Computed values

| Formula | Symmetry | Case | Method | Calculated band gap [eV] |
|---|---|---|---|---|
| Cu3TaAs2I2 | Cmm2, no. 35 | +0.75% (010) biaxial strain | WC | 0.4 |